DFT results

DFT-PBE predicts that ordered Al1.5In0.5NAs (P3m1, trigonal) (remark: doubtful: the cell and its end members may not have kept one structure) has an energy of mixing ΔE_mix (reference states: Al2NAs and In2NAs, both in space group P3m1) of -12.48 meV per atom.